Calculated properties

Crystal, Symmetry, System, Functional, Remark, Formation energy [eV]
HfZrSe3Te, Pm, "neutral Hf interstitial, 24-atom cell, from the pure elements", r2SCAN+D3(BJ), doubtful, -1.0
orthorhombic TaWMoP3, Pmm2, "neutral Ta_i defect, 48-atom cell, from the pure elements", SevenNet-l3i5 (machine-learned potential), -, 3.6
monoclinic Mg3La4Co2, P2/m, "neutral v_Mg defect (10-fold site), 36-atom cell, from the pure elements", LDA, doubtful: it includes the strain energy of another functional's geometry, 1.6
Nb5SiAs2, C2/c, "neutral As-on-Si antisite, 32-atom cell, from the pure elements", PBEsol, doubtful: it relaxed to a cell whose proportions differ from the given one's by over 8%, 0.8
cubic Ta7Nb9, Pm-3m, "neutral v_Ta defect (site 2 of 3), 32-atom cell, Nb-rich", r²SCAN, -, 2.4
tetragonal Mg2NiGa8, P4/mmm, "neutral v_Mg defect, 33-atom cell, from the pure elements", PBEsol, -, 0.4
Sr2Pd3AuGa4, P-4m2, "neutral Ga vacancy (site 3 of 3), 30-atom cell, from the pure elements", HSE06, doubtful: it includes the strain energy of another functional's geometry, 1.2
cubic Ta6GaSb, Pm-3, "neutral v_Ta defect, 32-atom cell, from the pure elements", HSE06, doubtful: it includes the strain energy of another functional's geometry, 2.2
tetragonal Zr4Zn3Al, P4/mmm, "neutral B_i defect, 32-atom cell, from the pure elements", PBEsol, -, 0.3
Hf2CoAl8, P4/mmm, "neutral Al vacancy (site 3 of 3), 33-atom cell, from the pure elements", PET-MAD-S 1.6 (machine-learned potential), -, 2.1
tetragonal Sc2VInN, P4/mmm, "neutral Va_N defect, 30-atom cell, from the pure elements", r2SCAN+D3(BJ), doubtful: it includes the strain energy of another functional's geometry, 4.4
La4InCl5, C2/m, "neutral La vacancy (next to 5 Cl and 1 In), 30-atom cell, from the pure elements", TM, doubtful: it includes the strain energy of another functional's geometry, 1.2
trigonal In4GaAlN6, P3, "neutral v_In defect (site 1 of 2), 36-atom cell, from the pure elements", PBEsol, -, 6.4
tetragonal K2Li2SeTe, P4mm, "neutral v_Se defect, 48-atom cell, from the pure elements", r2SCAN+D4+SOC, doubtful: it includes the strain energy of another functional's geometry, 5.0
tetragonal Ba2PdAu3Ga4, P-4m2, "neutral Pd_Ga defect (site 1 of 3), 30-atom cell, from the pure elements", PBEsol, -, 0.3
monoclinic Sc3Rh7P4, C2/m, "neutral v_Rh defect (site 2 of 4), 28-atom cell, from the pure elements", PET-MAD-S 1.6 (machine-learned potential), -, 1.9
tetragonal Ru2NiCuAl2, P4mm, "neutral Ni_Al defect (8-fold site), 24-atom cell, from the pure elements", mBEEF, doubtful: it includes the strain energy of another functional's geometry, 2.0
rhombohedral Mg2Ni3As, R-3m, "neutral v_Ni defect, 24-atom cell, from the pure elements", LDA, doubtful: it includes the strain energy of another functional's geometry, 1.3
tetragonal Ba4Sc3O10, I4/mmm, "neutral v_Sc defect (site 2 of 2), 34-atom cell, from the pure elements", PBEsol, -, 14.3
trigonal Cd2STe, P3m1, "neutral Te_i defect, 36-atom cell, from the pure elements", HSE06, -, 1.5
tetragonal Sc2AsSe, P4/mmm, "neutral As_Se defect, 32-atom cell, from the pure elements", BEEF-vdW, -, 0.4
tetragonal MnPd9Ni2, P4/mmm, "neutral Mn_Ni defect, 48-atom cell, from the pure elements", PBEsol, -, -0.8
cubic LaAg4Sn, F-43m, "neutral v_Sn defect, 24-atom cell, from the pure elements", r²SCAN, -, 0.3
monoclinic VH4O2Cl2, C2/m, "neutral Cl_i defect, 45-atom cell, from the pure elements", r²SCAN, not the ground state, -0.6